Computed values

According to harmonic transition-state theory on optB88-vdW//rev-vdW-DF2, the reaction Ti(cyclo[CCHCHCHCH])* → Ti* + cyclo[CCHCHCHCH]* on Al-terminated γ-TiAl(110) precovered with 15.3 Al per nm² (A = 1.37 nm²) (remark: the same calculation in rev-vdW-DF2 missed its lab check on clean surfaces' barriers; the barrier may be far too high, as the path may not begin at the reactant's lowest pose; only an estimate, as no saddle converged) has a log10 of the reverse rate constant in s⁻¹ at 300 °C, per site at unit coverages of 11.7. According to harmonic transition-state theory on r2SCAN+rVV10//rev-vdW-DF2, the surface reaction SiH3Cl* → SiH2Cl* + H* over PtSi(011), Si-terminated, axes b < a < c, with a preadsorbed Si density of 15.8 per nm² (A = 1.58 nm²) (remark: the same calculation in rev-vdW-DF2 missed its lab check on clean surfaces' barriers; the surface itself rearranges; the layer rearranges into a lower form than its reference; an adsorbed state may be short-lived; the search may have missed a lower arrangement of the layer) has a log10 of the reverse rate constant in s⁻¹ at 300 °C, per site at unit coverages of -2.4. At the harmonic transition-state theory on optB88-vdW//rev-vdW-DF2 level, CH3(ads) → CH2(ads) + H(ads) on Ir(211) (CH3 precoverage 8.2 nm⁻²) (A = 1.09 nm²) (remark: the same calculation in rev-vdW-DF2 missed its lab check on clean surfaces' barriers; the layer rearranges into a higher form than its reference, and a lower one may exist; the barrier may be too high, as the path starts above the reactants' lowest state) shows a log10 of the reverse rate constant in s⁻¹ at 300 °C, per site at unit coverages of 7.6. According to harmonic transition-state theory on r2SCAN+rVV10//rev-vdW-DF2, the reaction Si3H8* → SiH3SiH2* + SiH3* on Si-terminated IrSi(011) (axes b < a < c) precovered with 4.4 PF3 per nm² (A = 1.57 nm²) (remark: the same calculation in rev-vdW-DF2 missed its lab check on clean surfaces' barriers; the surface itself rearranges; a bond is so stretched that an adsorbate may be little more than its pieces; an adsorbed state may be short-lived; further bonds break past the saddle) has a log10 of the reverse rate constant in s⁻¹ at 300 °C, per site at unit coverages of -10.9. According to harmonic transition-state theory on rev-vdW-DF2, the splitting of surface-bound AlH(CH3)2 into surface-bound Al(CH3)2 and H on the Al/Sc-terminated (111) face of Al3Sc already carrying 10.3 adsorbed scandium atoms per square nanometer (A = 1.16 nm²) (remark: this method missed its lab check on clean surfaces' barriers; the program warned about an electronic state) has a log10 of the reverse rate constant in s⁻¹ at 300 °C, per site at unit coverages of 8.3. According to harmonic transition-state theory on r2SCAN+rVV10//rev-vdW-DF2, Si3H8* → SiH3SiH2* + SiH3* on tetragonal MoSi2(112) (Si-terminated) with 4.0 N(CH3)2/nm² preadsorbed (A = 1.24 nm²) (remark: the same calculation in rev-vdW-DF2 missed its lab check on clean surfaces' barriers; an adsorbed state may be short-lived; only an estimate, as no saddle converged) has a log10 of the reverse rate constant in s⁻¹ at 300 °C, per site at unit coverages of -5.1. According to harmonic transition-state theory on rev-vdW-DF2, the reaction Al(C2H5)(Cp)* → Al(C2H5)* + (Cp)* on Al-terminated NiAl(100) (remark: this method missed its lab check on barriers) has a log10 of the reverse rate constant in s⁻¹ at 300 °C, per site at unit coverages of 0.4. At the harmonic transition-state theory on rev-vdW-DF2 level, the reaction SiH4* → SiH3* + H* on Mo(321) precovered with 1.8 acac per nm² (1.67 nm² cell, acac: acetylacetonate) (remark: this method missed its lab check on clean surfaces' barriers; the layer has a lower arrangement that the search missed) shows a log10 of the reverse rate constant in s⁻¹ at 300 °C, per site at unit coverages of -3.9 and a log₁₀ of the reaction probability per gas-surface collision at 300 °C, without blocking by the layer of 0.0. At the harmonic transition-state theory on r2SCAN+rVV10//rev-vdW-DF2 level, the reaction Rh(MeCp)(chd)* + O* → Rh(cyclo[CH2CHCHCHCHCH])(MeCp)* + OH* on Rh(100) (chd: 1,3-cyclohexadiene) (remark: the same calculation in rev-vdW-DF2 missed its lab check on barriers; a bond is so stretched that an adsorbate may be little more than its pieces) shows a log10 of the reverse rate constant in s⁻¹ at 300 °C, per site at unit coverages of -15.5. According to harmonic transition-state theory on RPBE//rev-vdW-DF2, the reaction WO2Cl2* + Si* → WO2Cl* + SiCl* on Si-terminated tetragonal WSi2(112) precovered with 12.9 O per nm² (A = 1.24 nm²) (remark: the surface itself rearranges; the layer rearranges into a higher form than its reference, and a lower one may exist; an adsorbed state may be short-lived; the barrier may be far too high, as the path may not begin at the reactant's lowest pose; may include a further rebuilding of the surface; only an estimate, as no saddle converged) has a log10 of the reverse rate constant in s⁻¹ at 300 °C, per site at unit coverages of -19.7. At the harmonic transition-state theory on rev-vdW-DF2 level, the reaction Co(iPr-amd)2* + H* → Co(iPr-amd)* + HiPr-amd* on Co(0001) (HiPr-amd: N,N'-diisopropylacetamidine, iPr-amd: N,N'-diisopropylacetamidinate) (remark: this method missed its lab check on barriers; DFT didn't follow the whole path) shows a log10 of the reverse rate constant in s⁻¹ at 300 °C, per site at unit coverages of 5.9. According to harmonic transition-state theory on RPBE//rev-vdW-DF2, the reaction Ru(Me-amd)2(CO)2* → Ru(Me-amd)(CO)2* + Me-amd* on Ru(10-15) precovered with 17.7 Si per nm² (1.69 nm² cell, Me-amd: N,N'-dimethylacetamidinate) (remark: the surface itself rearranges; the layer rearranges into a lower form than its reference; the layer is metastable; DFT didn't follow the whole path) has a log10 of the reverse rate constant in s⁻¹ at 300 °C, per site at unit coverages of -17.3. According to harmonic transition-state theory on rev-vdW-DF2, the reaction Si3H8* → SiH3SiH2* + SiH3* on Ni/Si-terminated NiSi(111) precovered with 1.9 dmap per nm² (1.54 nm² cell, dmap: 1-dimethylamino-2-propoxide) (remark: this method missed its lab check on clean surfaces' barriers; the layer has a lower arrangement that the search missed; getting through the layer probably has a higher barrier; only an estimate, as no saddle converged) has a log10 of the reverse rate constant in s⁻¹ at 300 °C, per site at unit coverages of -3.2 and a log₁₀ of the reaction probability per gas-surface collision at 300 °C, without blocking by the layer of -5.7. According to harmonic transition-state theory on r2SCAN+rVV10//rev-vdW-DF2, the bond-breaking step that turns adsorbed HCO into adsorbed CH plus oxygen adatom on Si/Ti-terminated Ti5Si3(0001) (remark: the same calculation in rev-vdW-DF2 missed its lab check on barriers; run without spin, with rev-vdW-DF2's change with spin added; the program warned about an electronic state; an adsorbed atom has sunk below the surface) has a log10 of the reverse rate constant in s⁻¹ at 300 °C, per site at unit coverages of -14.5. At the harmonic transition-state theory on r2SCAN+rVV10//rev-vdW-DF2 level, the dissociation of Mo(NH)(CO)3* into Mo(CO)3* and NH* on Mo/N-terminated β-Mo2N(001) (remark: the same calculation in rev-vdW-DF2 missed its lab check on barriers; a ligand is bound by another atom than usual) shows a log10 of the reverse rate constant in s⁻¹ at 300 °C, per site at unit coverages of 9.1. According to harmonic transition-state theory on r2SCAN+rVV10//rev-vdW-DF2, the reaction Si2H6* + Cl* → SiH3SiH2* + HCl* on Co/Si-terminated CoSi2(110) (remark: the same calculation in rev-vdW-DF2 missed its lab check on barriers; a bond is so stretched that an adsorbate may be little more than its pieces; only an estimate, as no saddle converged; a reactant or product has no intact minimum) has a log10 of the reverse rate constant in s⁻¹ at 300 °C, per site at unit coverages of -3.1. At the harmonic transition-state theory on r2SCAN+rVV10//rev-vdW-DF2 level, the reaction N2H4* + CH3O* → CH3OH* + NH2NH* on Hf/N-terminated HfN(100) (remark: the same calculation in rev-vdW-DF2 missed its lab check on barriers) shows a log10 of the reverse rate constant in s⁻¹ at 300 °C, per site at unit coverages of 12.2. At the harmonic transition-state theory on optB88-vdW//rev-vdW-DF2 level, the surface reaction SiF2I2(a) → SiFI2(a) + F(a) on the Si termination of HfSi(210) (unit cell axes b < c < a) (remark: the same calculation in rev-vdW-DF2 missed its lab check on barriers; it probably has a faster way to split) shows a log10 of the reverse rate constant in s⁻¹ at 300 °C, per site at unit coverages of -1.6 and a reactive sticking coefficient at 300 °C (log10) of 0.0. According to harmonic transition-state theory on rev-vdW-DF2, the reaction CCCCC* → CCCC* + C* on Al/Co-terminated CoAl(110) (remark: this method missed its lab check on barriers) has a log10 of the reverse rate constant in s⁻¹ at 300 °C, per site at unit coverages of -2.2. At the harmonic transition-state theory on RPBE//rev-vdW-DF2 level, the reaction AlH(CH3)2Cl* + Cu* → AlH(CH3)Cl* + Cu(CH3)* on Al/Cu-terminated θ-CuAl2(101) (remark: the saddle is only one stage's, and another may be higher; the barrier may be far too high, as the path may not begin at the reactant's lowest pose; DFT didn't follow the whole path) shows a log10 of the reverse rate constant in s⁻¹ at 300 °C, per site at unit coverages of 7.7. According to harmonic transition-state theory on r2SCAN+rVV10//rev-vdW-DF2, the reaction Al(CH3)3I* + Cu* → Al(CH3)2I* + Cu(CH3)* on Cu(111) (remark: the same calculation in rev-vdW-DF2 missed its lab check on barriers; the path may rise further; only an estimate, as no saddle converged) has a log10 of the reverse rate constant in s⁻¹ at 300 °C, per site at unit coverages of 2.7. At the harmonic transition-state theory on optB88-vdW//rev-vdW-DF2 level, the SiHCl3* → SiHCl2* + Cl* step on Si-terminated Mo3Si(110) at a N(CH3)2 precoverage of 3.7 nm⁻² (A = 1.35 nm²) (remark: the same calculation in rev-vdW-DF2 missed its lab check on clean surfaces' barriers; the layer rearranges into a higher form than its reference, and a lower one may exist; the barrier may be too high, as the path starts above the reactants' lowest state; the search may have missed a lower arrangement of the layer; a lower path may have been missed; DFT didn't follow the whole path) shows a log10 of the reverse rate constant in s⁻¹ at 300 °C, per site at unit coverages of -5.1. According to harmonic transition-state theory on RPBE//rev-vdW-DF2, the reaction SiH2Cl2* → SiHCl2* + H* on Ni-terminated δ-Ni2Si(100) (axes b < a < c) precovered with 5.7 CO per nm² (1.05 nm² cell) (remark: the layer rearranges into a higher form than its reference, and a lower one may exist) has a log10 of the reverse rate constant in s⁻¹ at 300 °C, per site at unit coverages of 12.8 and a log₁₀ of the reaction probability per gas-surface collision at 300 °C, without blocking by the layer of -3.6. At the harmonic transition-state theory on RPBE//rev-vdW-DF2 level, the reaction Ni(CH2CHCH2)(Cp)* + O* → Ni(CH2CHCH2)* + cyclo[CH(O)CHCHCHCH]* on Ni(111) (remark: the path may rise further; only an estimate, as no saddle converged) shows a log10 of the reverse rate constant in s⁻¹ at 300 °C, per site at unit coverages of 7.4.